At the DFT (PBEsol) level, the N_O defect (site 3 of 4) in Mg5 O6 Zn1 (space group Pmmm, no. 47) (1/24 substitution) shows a net μ_spin per cell of 0.999 μ_B and a max. atomic spin moment ms of 0.304 μ_B. At the r2SCAN meta-GGA level, Se substituting for Te in MgPd7As2Te2 (space group I4/mmm) (1 in 4) shows a substitution energy E_sub of 0.23 eV. At the r2SCAN meta-GGA level, Ge7 Nb10 (10-11) (space group P-31m, no. 162) (8.4 Å thick film) shows a mean NN distance of 2.618 angstrom, a z_max − z_min of the slab's atomic positions of 7.474 angstrom and a closest atom–atom distance of 2.538 angstrom. At the r2SCAN meta-GGA level, C8 Si4 Ta3 Zr1 (space group P1, no. 1) shows a DOS near EF (about ±0.4 eV) of 0.285 states/eV per atom and a mixing enthalpy with respect to Cm TaSiC2 and Cm ZrSiC2 of -1.751 meV/atom. According to r2SCAN meta-GGA, Cu1 Ni2 Ru1 (11-20) (space group R3m, no. 160) (7.7 Å thick film) has a γ_surf of 2.24 J m-2. At the r2SCAN meta-GGA level, B2 Co2 Gd1 (1 0 0) (space group I4/mmm, no. 139) (8.8 Å thick film) (remark: doubtful) shows a net spin moment of 1.40 Bohr magnetons per atom. At the PET-OMAD-S (machine-learned potential) level, H6 Os1 Sr2 (1 1 0) (space group Fm-3m, no. 225) (10.7 Å thick film) shows a γ_surf of 0.65 J m-2. At the HSE06 hybrid DFT level, the N_O defect (2-fold site) in Br2 H2 O2 Pb1 Sr1 (space group Cm, no. 8) (1/16 substitution) (remark: doubtful: the result may have an error that comes from the set-up or the analysis) shows a max. atomic spin moment ms of 0.275 μ_B. At the HSE06 hybrid DFT level, a neutral Cr vacancy (site 3 of 3) in Cr5S8 (space group C2/m) (26-atom cell) (remark: not the ground state; doubtful: the result may owe much to the strain of another method's geometry) shows a net μ_spin per cell of 22.04 μ_B. According to r2SCAN+SOC, the (010) surface of Mg2YAu (space group Cmcm) (15.2 Å film) has an E_vac − EF of 2.94 eV. According to r2SCAN+rVV10, the Br_S defect (8-fold site) in Hg1 Rb6 S4 (space group P6_3mc, no. 186) (1/16 substitution) (remark: doubtful: the moment doesn't fit the electron count, so bands are partly filled on this k-mesh) has a theoretical max. energy gap near EF of 1.766 eV and a theoretical gap between the highest occupied and lowest unoccupied levels of 0.000 eV. According to r2SCAN meta-GGA, the V_Sb^{0} defect in La1 O2 Sb1 Y1 (space group I4mm, no. 107) (cell size N_atoms = 25) has an average outward displacement of the defect's nearest neighbors of -0.043 angstrom and a maximum host-atom displacement Δr_max of 0.181 angstrom. According to DFT (PBEsol), Co1 Hf1 In1 Ir1 (space group F-43m, no. 216) has a lattice parameter a of 6.333 angstrom. At the r2SCAN+SOC level, Pt1 Sb1 Sr1 (11-20) (space group P-6m2, no. 187) (4.5 Å thick film) (remark: doubtful) shows a DOS near EF (about ±0.2 eV) of 0.710 states/eV per atom. At the TM level, the V_Si^{0} defect (site 1 of 3) in ordered Si0.5Ge0.5 (space group P6_3mc, no. 186) (cell size N_atoms = 36) (remark: doubtful: the moment doesn't fit the electron count, so bands are partly filled on this k-mesh) shows a net μ_spin per cell of 0.629 μ_B and a max. atomic spin moment ms of 0.143 μ_B. At the DFT (PBEsol) level, As1 In6 P5 (space group P31m, no. 157) shows a bulk modulus B of 64 GPa.